Calculated properties

H2(ads) on Ru(10-15) at a preadsorbed DMBD coverage of 1.8 nm⁻², 1.69 nm² cell, dmbd: 2,3-dimethylbutadiene by RPBE//rev-vdW-DF2 (remark: the same calculation in rev-vdW-DF2 missed its lab check on clean surfaces; an adsorbed state may be short-lived; it may split as it lands; the clean surface's cell may differ in width) → adsorption energy relative to that on the clean surface (positive = destabilized) 0.08 eV